* Hf3TeCl7 (Cm): r²SCAN+rVV10 electrons per atom (filled shells, Hf 5d) 2.6, band centre from the valence band top (filled shells, Hf 5d) -3.51 eV, electrons per atom (filled shells, Te 5s) 1.8, band centre from the valence band top (filled shells, Te 5s) -11.06 eV, electrons per atom (filled shells, Te 5p) 4.3, band centre from the valence band top (filled shells, Te 5p) -2.43 eV
* YNiZn3 (P21/m): DFT (r2SCAN) states at the Fermi level per eV per atom of its element (Y 4d) 1.20, states at the Fermi level per eV per atom of its element (Ni 3d) 0.60, states at the Fermi level per eV per atom of its element (Zn 3d) 0.013